{"compound": "Ir2CoNi", "space_group": "C2/m, No. 12", "system": "-0.75% strain applied along the [100] axis", "method": "r²SCAN", "longest distance from Ir to its first shell of neighbours [Å]": 2.674, "mean transverse strain [%]": 0.168}